Simulation summary

RPBE//rev-vdW-DF2 run on reaction Ni(Cp)* → Ni(cyclo[CCHCHCHCH])* + H* on Si-terminated NiSi2(111) finished: activation barrier from the adsorbed reactant = 1.77 eV
r²SCAN ΔSCF on r²SCAN+rVV10 geometries run on am-SiO2 with a surface OH concentration of 4.1 per nm², N atom (in C4H12NSi; bonded to 2 C and Si; accepting an H bond from O) of the adsorbed product of the step O-H* + SiMe2(NMe2)2 → O-SiMe2(NMe2)* + HNMe2, surface concentration Γ = 0.69 nm⁻² (remark: not checked against measurements; one small patch, and a learned potential made the glass; the surface is metastable, as it has a lower form; the product may have lower forms) finished: core-level N 1s binding-energy shift (relative to N bonded to 2 C and Si in gaseous SiMe2(NMe2)2) = 0.98 eV, initial-state part of the N 1s shift (relative to N bonded to 2 C and Si in gaseous SiMe2(NMe2)2) = 1.66 eV, final-state (screening) part of the N 1s shift (relative to N bonded to 2 C and Si in gaseous SiMe2(NMe2)2) = -0.68 eV
DD-PBE0 run on peroxide-type STH defect (q = +2) in a-InGaZnO (In/Ga/Zn = 3/1/1), within a few Å of an O site at EV, initially d(O–Zn) = 1.87 Å, d(O–Ga) = 1.92 Å and d(O–In) = 2.03 Å (remark: a learned potential made the glass; not checked against measurements, and a related check on crystals missed; one site in one model) finished: transition level below conduction band (+2/0) = 1.41 eV, transition level above valence band (+2/0) = 1.38 eV
rev-vdW-DF2 run on Nb3B4 [Immm] (remark: not checked against measurements) finished: harmonic enthalpy of formation at 298 K = -0.804 eV/atom
RPBE on rescaled r²SCAN geometries run on Ru [P63/mmc], C hopping between interstitial positions (remark: the same calculation in r2SCAN missed its lab check on diffusivities) finished: migration barrier for diffusion in three dimensions (without zero-point energy) = 1.51 eV, migration barrier for diffusion in three dimensions (with zero-point energy from r2SCAN) = 1.50 eV
DD-RSH-CAM run on HfZrO4 [Cmmm], Au on Hf's site finished: emission width at 300 K (electron capture at charge -1) = 0.88 eV
PBEsol run on atom of chlorine replacing ruthenium at the coincidence interface joining the (110) face of RuAl to the (0001) face of titanium, solute coverage 1 atom per 1.26 nm², 10:18 coincidence cell, 5.3° rotation, Ti strained -2.2% and -4.2% (remark: the same calculation in r2SCAN missed its lab check; an idealized interface, with no sites tried inside the Ti; a lower structure may exist; a lower, rearranged form isn't counted; the conductor would break within itself first) finished: Rice-Wang change in the work of separation per solute atom (negative if embrittling) (solute on the RuAl fracture surface) = -2.98 eV
ωB97M-V//ωB97X-D3(BJ) run on gaseous CrOCl4, name: tetrachlorooxochromium finished: Cl 3p share of the extra electron's orbital in the relaxed anion = 100 %, root-mean-square radius of the extra electron's orbital in the relaxed anion = 2.5 Å
optB88-vdW//rev-vdW-DF2 run on NiSi(111) surface [Pnma], outer planes as cut: Ni/Si/Ni/Si at depths of 0.0/0.7/1.0/1.1 Å, axes: 5.2 × 3.4 × 5.6 Å (remark: not checked against measurements) finished: work function = 4.91 eV [measured: NiSi (Pnma): work function 4.82 eV]
scalar-relativistic Hartree-Fock run on two-atom system of uncharged Cu and Sn in free space, lowest-lying state found, unrestricted orbitals (remark: unlike r2SCAN's) finished: net number of unpaired spins (1 Å apart) = 3, net number of unpaired spins (1.6 Å apart) = 3, net number of unpaired spins (1.8 Å apart) = 3, net number of unpaired spins (2 Å apart) = 3, net number of unpaired spins (2.2 Å apart) = 3
r²SCAN+rVV10 on rescaled r²SCAN geometries run on RhAl [Pm-3m], bound B–vacancy pair, with the vacancy on the Rh site,, 8 Al and 6 Rh around the boron atom (remark: not checked against measurements) finished: binding energy of interstitial B to the vacancy (positive if they attract, without zero-point energy) = 1.55 eV, binding energy of interstitial B to the vacancy (positive if they attract, with zero-point energy from r2SCAN) = 1.64 eV
PBEsol run on wurtzite-type GaN with scandium on 33.3% of the cation sites, segregated to every second (0001) plane, fully relaxed Ga32Sc16N48 supercell (remark: the same calculation in r2SCAN+rVV10 missed its lab check) finished: optical permittivity perpendicular to c = 6.38, optical permittivity along c = 6.37